First-principles data

Crystal; Symmetry; Functional; Density [g/cm³]; Energy above competing phases [meV/atom]; Cohesive energy [eV/atom]
Al4Ru3Fe3Si6; P-4n2, No. 118; r2SCAN; 6.06; 60; 5.17